When monoclinic Cd<sub>3</sub>Mg<sub>2</sub>Se<sub>2</sub>Te<sub>3</sub>(010) surface (Cm) (4.5 Å slab) is calculated with DFT-HSE06, the mean NN distance is 2.603 Å, the vertical distance between the film's topmost and bottommost nuclei is 3.041 Å and the shortest interatomic contact is 2.488 Å.

We ran DFT-PBEsol on rhombohedral FeLaO<sub>3</sub>(11-20) surface (R-3c) (10.9 Å slab) and found that its mean NN distance is 1.993 Å, its vertical distance between the film's topmost and bottommost nuclei is 10.05 Å and its shortest interatomic contact is 1.852 Å.

We ran DFT-PBEsol on a film, in (100) orientation, of IrRu<sub>3</sub>Hf<sub>4</sub> (thickness ≈ 11 Å, indexed as {110} in the underlying cubic cell, Pt substituted for the outermost Ru) and found that its mean NN distance is 2.738 Å, its separation of the outermost nuclei along the surface normal is 9.278 Å and its separation between a replacement atom and the closest atom in the rest of the thin film is 2.700 Å.

When monoclinic Nb<sub>2</sub>Ti<sub>5</sub>(001) surface (C2/c) (5.4 Å slab) is calculated with DFT-r2SCAN, the mean NN distance is 2.640 Å and the shortest interatomic contact is 2.598 Å.

We ran DFT-PBEsol on monoclinic KCN(010) surface (Cc) (8.7 Å slab) and found that its mean NN distance is 1.703 Å, its vertical distance between the film's topmost and bottommost nuclei is 6.680 Å and its shortest interatomic contact is 1.174 Å.

We ran DFT-PBEsol on orthorhombic CoMn<sub>5</sub>(100) surface (Cmmm) (7.0 Å slab) (remark: doubtful) and found that its mean NN distance is 2.356 Å, its vertical distance between the film's topmost and bottommost nuclei is 5.533 Å and its shortest interatomic contact is 2.286 Å.

We ran DFT-PBEsol on a film, in (0001) orientation, of Au<sub>4</sub>Nb (thickness ≈ 12 Å, indexed as {111} in the underlying cubic cell, Ni substituted for the outermost Au) and found that its mean NN distance is 2.678 Å, its separation of the outermost nuclei along the surface normal is 8.743 Å and its separation between a replacement atom and the closest atom in the rest of the thin film is 2.629 Å.

We ran r2SCAN+D3(BJ) on an isolated sheet of monoclinic BiTeSe<sub>4</sub> (P2/m) (number of layers: 1) and found that its mean NN distance is 2.804 Å, its separation of the outermost nuclei along the surface normal is 3.439 Å, its unit cell dimension a is 3.923 Å and its b lattice parameter is 6.794 Å.

When monoclinic BiRuO<sub>4</sub>(001) surface (P2<sub>1</sub>/c) (3.7 Å slab) is calculated with DFT-PBEsol, the mean NN distance is 1.915 Å, the vertical distance between the film's topmost and bottommost nuclei is 3.175 Å and the shortest interatomic contact is 1.790 Å.

We ran DFT-r2SCAN on tetragonal Y<sub>3</sub>CBi(101) surface (P4/mbm) (7.9 Å slab) and found that its mean NN distance is 2.478 Å, its vertical distance between the film's topmost and bottommost nuclei is 7.576 Å and its shortest interatomic contact is 2.163 Å.

When trigonal Al<sub>2</sub>In(11-20) surface (P-3m1) (4.5 Å slab) is calculated with DFT-r2SCAN, the mean NN distance is 2.892 Å, the vertical distance between the film's topmost and bottommost nuclei is 3.614 Å and the shortest interatomic contact is 2.724 Å.

We ran DFT-r2SCAN on the (10-10) surface of Nb3W2Mo4 (P-3m1) (11.7 Å film) and found that its mean NN distance is 2.658 Å, its vertical distance between the film's topmost and bottommost nuclei is 10.26 Å and its shortest interatomic contact is 2.482 Å.

We ran DFT-PBEsol on a film, in (001) orientation, of Zn<sub>2</sub>Rh<sub>4</sub>Sr<sub>3</sub> (thickness t ≈ 8 Å (ordered-cell indices), Ir substitution at the outermost Rh sites) and found that its mean NN distance is 2.670 Å, its separation of the outermost nuclei along the surface normal is 6.536 Å and its separation between a replacement atom and the closest atom in the rest of the thin film is 2.458 Å.

We ran DFT-r2SCAN on monoclinic Hf<sub>2</sub>N<sub>2</sub>O(100) surface (C2/m) (4.4 Å slab) and found that its mean NN distance is 2.029 Å, its vertical distance between the film's topmost and bottommost nuclei is 3.599 Å and its shortest interatomic contact is 2.017 Å.

When a film, in (110) orientation, of Cu<sub>2</sub>Au<sub>8</sub>Mn (thickness t ≈ 8 Å (ordered-cell indices), Ag substitution at the outermost Au sites) is calculated with DFT-PBEsol, the mean NN distance is 2.661 Å, the separation of the outermost nuclei along the surface normal is 7.209 Å and the separation between a replacement atom and the closest atom in the rest of the thin film is 2.727 Å.

When the (010) surface of Ba3Cu2O5 (Immm) (8.1 Å film) is calculated with DFT-r2SCAN, the mean NN distance is 2.104 Å, the vertical distance between the film's topmost and bottommost nuclei is 6.904 Å and the shortest interatomic contact is 1.822 Å.

We ran DFT-PBEsol on a film, in (10-10) orientation, of CuNi<sub>2</sub>Co<sub>2</sub> (thickness t ≈ 8 Å (ordered-cell indices), Pd substitution at the outermost Ni sites) and found that its mean NN distance is 2.393 Å, its separation of the outermost nuclei along the surface normal is 8.042 Å and its separation between a replacement atom and the closest atom in the rest of the thin film is 2.498 Å.

We ran DFT-r2SCAN on tetragonal ZrScN<sub>2</sub>(110) surface (P4/mmm) (9.0 Å slab) and found that its mean NN distance is 2.193 Å, its vertical distance between the film's topmost and bottommost nuclei is 6.827 Å and its shortest interatomic contact is 2.088 Å.

When tetragonal Cr<sub>5</sub>W<sub>4</sub>(110) surface (I4/mmm) (12.6 Å slab) is calculated with DFT-r2SCAN, the mean NN distance is 2.498 Å, the vertical distance between the film's topmost and bottommost nuclei is 10.43 Å and the shortest interatomic contact is 2.377 Å.

When tetragonal CuAu<sub>3</sub>Hf<sub>2</sub>(110) surface (P4mm) (7.4 Å slab) is calculated with DFT-r2SCAN, the mean NN distance is 2.784 Å, the vertical distance between the film's topmost and bottommost nuclei is 5.065 Å and the shortest interatomic contact is 2.717 Å.

We ran DFT-HSE06 on cubic SnRa<sub>2</sub>(111) surface (Fm-3m) (9.8 Å slab) and found that its mean NN distance is 3.758 Å, its vertical distance between the film's topmost and bottommost nuclei is 7.603 Å and its shortest interatomic contact is 3.755 Å.

We ran DFT-r2SCAN on orthorhombic VTiO<sub>4</sub>(110) surface (C222<sub>1</sub>) (13.8 Å slab) and found that its mean NN distance is 1.814 Å, its vertical distance between the film's topmost and bottommost nuclei is 13.44 Å and its shortest interatomic contact is 1.656 Å.

We ran DFT-HSE06 on tetragonal ReCs<sub>2</sub>FBr<sub>5</sub>(100) surface (I4mm) (7.5 Å slab) (remark: not the ground state) and found that its mean NN distance is 2.589 Å, its vertical distance between the film's topmost and bottommost nuclei is 6.864 Å and its shortest interatomic contact is 1.943 Å.

When cubic Mn<sub>2</sub>WSi(110) surface (Fm-3m) (8.1 Å slab) is calculated with DFT-PBEsol, the mean NN distance is 2.442 Å, the vertical distance between the film's topmost and bottommost nuclei is 6.242 Å and the shortest interatomic contact is 2.414 Å.